First-principles data

## amorphous SiO2 with 4.1 OH per nm², Si atom (in C3H9Si; bonded to 3 C, and to O of the surface) of the adsorbed product of the step O-H* + SiMe3Cl → O-SiMe3* + HCl, coverage 0.69 per nm²
r²SCAN ΔSCF on r²SCAN+rVV10 geometries results
remark: not checked against measurements; one small patch, and a learned potential made the glass; the surface is metastable, as it has a lower form; the product may have lower forms
Si 2p3/2 XPS chemical shift vs. Si bonded to 3 C and one Cl in gas-phase TMCS: -0.31 eV
initial-state part of the Si 2p3/2 shift (relative to Si bonded to 3 C and Cl in gaseous SiMe3Cl): 0.17 eV
final-state (screening) part of the Si 2p3/2 shift (relative to Si bonded to 3 C and Cl in gaseous SiMe3Cl): -0.48 eV